| Crystal | Case | Method | Remark | Base-10 logarithm of the forward reaction rate constant in s⁻¹ at 200 °C | Base-10 logarithm of the forward reaction rate constant in s⁻¹ at 300 °C | Base-10 logarithm of the forward reaction rate constant in s⁻¹ at 400 °C |
|---|---|---|---|---|---|---|
| reaction Cu(acac)2* → Cu(acac)* + acac* on Al-terminated θ-CuAl2(001) precovered with 10.9 O per nm² | 1.83 nm² cell, acac: acetylacetonate | harmonic transition-state theory on rev-vdW-DF2 | this method missed its lab check on clean surfaces' barriers; the surface itself rearranges; the layer rearranges into a lower form than its reference; an adsorbed state may be short-lived; it may split as it lands; the layer has a lower arrangement that the search missed; counts from the reactant's rearranged layer; the top may be too high, as its layer is in a higher form than the reactant's; only an estimate, as no saddle converged; further bonds break past the saddle | 10.4 | 10.6 | 10.7 |